{"compound": "bixbyite In2O3", "space_group": "Ia-3", "system": "Te on O's site, net spin 0 μB at charge +6 and 1 μB at charge +5, in a metastable form at charge +6", "method": "HISS", "remark": "it has rearranged away from the named sites; a lower state was found; one charge is never the lowest (negative U); an unsure charge correction; one vibration describes it poorly; from an extrapolated curve; such barriers missed their lab check, and real ones can be far lower", "ΔE_b for electron capture, q = +6 (classical, from potential energy curves along the configuration coordinate) [eV]": 0.10, "nonradiative electron capture barrier in the Marcus approximation, charge state +6 before capture [eV]": 0.02}
{"compound": "rutile TiO2", "space_group": "P42/mnm", "system": "iridium atom occupying a titanium lattice site, net spin 0 μB at charge -1 and 1 μB at charge -2", "method": "HSE06", "remark": "depends on the cell's size; the host also self-traps holes; such barriers missed their lab check, and real ones can be far lower", "classical hole-capture energy barrier from the crossing of the configuration-coordinate curves, initial charge -2 [eV]": 1.83}
{"compound": "wurtzite ZnO", "space_group": "P63mc", "system": "defect pair of a sulfur atom occupying an oxygen lattice site and a missing oxygen atom, net spin 0 μB at charge +2 and 1 μB at charge +1, in a metastable form at charge +1", "method": "HSE06", "remark": "one charge is never the lowest (negative U); from an extrapolated curve; such barriers missed their lab check, and real ones can be far lower", "ΔE_b for electron capture, q = +2 (classical, from potential energy curves along the configuration coordinate) [eV]": 0.06, "nonradiative electron capture barrier in the Marcus approximation, charge state +2 before capture [eV]": 0.07, "Marcus barrier for hole capture in charge state +1 [eV]": 0.12}
{"compound": "diamond cubic Si", "system": "defect pair of arsenic on a lattice site and zinc on a lattice site, net spin 1 μB at charge 0 and 0 μB at charge -1", "method": "HISS", "remark": "from an extrapolated curve; such barriers missed their lab check, and real ones can be far lower", "ΔE_b for electron capture, q = 0 (classical, from potential energy curves along the configuration coordinate) [eV]": 0.62, "classical hole-capture energy barrier from the crossing of the configuration-coordinate curves, initial charge -1 [eV]": 0.21}
{"compound": "zinc-blende GaAs", "system": "gold atom occupying a gallium lattice site, net spin 3 μB at charge +1 and 2 μB at charge 0", "method": "DD-r²SCAN", "remark": "the spin is unsure; such barriers missed their lab check, and real ones can be far lower", "classical hole-capture energy barrier from the crossing of the configuration-coordinate curves, initial charge 0 [eV]": 0.03, "Marcus barrier for hole capture in charge state 0 [eV]": 0.03}
{"compound": "3C-SiC", "system": "beryllium atom occupying a silicon lattice site, net spin 1 μB at charge -1 and 0 μB at charge -2", "method": "DD-r²SCAN", "remark": "from an extrapolated curve; such barriers missed their lab check, and real ones can be far lower", "classical hole-capture energy barrier from the crossing of the configuration-coordinate curves, initial charge -2 [eV]": 0.62}
{"compound": "cubic BAs", "system": "copper atom occupying a boron lattice site, net spin 2 μB at charge 0 and 1 μB at charge -1", "method": "DD-r²SCAN", "remark": "the spin is unsure; from an extrapolated curve; such barriers missed their lab check, and real ones can be far lower", "classical hole-capture energy barrier from the crossing of the configuration-coordinate curves, initial charge -1 [eV]": 0.49}
{"compound": "wurtzite GaN", "space_group": "P63mc", "system": "B on Ga's site next to a vacancy of N, net spin 1 μB at charge +2 and 0 μB at charge +1, in a metastable form at charge +1", "method": "DD-r²SCAN", "remark": "one charge is never the lowest (negative U); from an extrapolated curve; such barriers missed their lab check, and real ones can be far lower", "ΔE_b for electron capture, q = +2 (classical, from potential energy curves along the configuration coordinate) [eV]": 0.83}
{"compound": "HfO2", "space_group": "Pca21", "system": "In on Hf's site, net spin 0 μB at charge -1 and 1 μB at charge -2", "method": "HISS", "remark": "one charge is never the lowest (negative U); from an extrapolated curve; such barriers missed their lab check, and real ones can be far lower", "ΔE_b for electron capture, q = -1 (classical, from potential energy curves along the configuration coordinate) [eV]": 0.26, "nonradiative electron capture barrier in the Marcus approximation, charge state -1 before capture [eV]": 0.28}
{"compound": "h-BN", "space_group": "P63/mmc", "system": "Be on B's site, net spin 1 μB at charge 0 and 0 μB at charge -1", "method": "DD-r²SCAN", "remark": "from an extrapolated curve; such barriers missed their lab check, and real ones can be far lower", "classical hole-capture energy barrier from the crossing of the configuration-coordinate curves, initial charge -1 [eV]": 0.57}
{"compound": "beta-Ga2O3", "space_group": "C2/m", "system": "Bi on Ga's site, on the Ga site with 6 O neighbours at a mean 2.00 Å, net spin 0 μB at charge +2 and 1 μB at charge +1", "method": "r2SCAN", "remark": "the host also self-traps holes; such barriers missed their lab check, and real ones can be far lower", "classical hole-capture energy barrier from the crossing of the configuration-coordinate curves, initial charge +1 [eV]": 0.00, "Marcus barrier for hole capture in charge state +1 [eV]": 0.00}
{"compound": "m-ZrO2", "system": "nitrogen interstitial, net spin 1 μB at charge +4 and 0 μB at charge +3, in a metastable form at charge +3", "method": "r2SCAN", "remark": "one charge is never the lowest (negative U); the host also self-traps holes; from an extrapolated curve; such barriers missed their lab check, and real ones can be far lower", "classical hole-capture energy barrier from the crossing of the configuration-coordinate curves, initial charge +3 [eV]": 0.38, "Marcus barrier for hole capture in charge state +3 [eV]": 0.38}